DFT (PBEsol) run on Cs₄ZnSb₂ (cesium zinc antimonide) (R-3m, rhombohedral) (remark: doubtful) finished: ε(0) = 8.7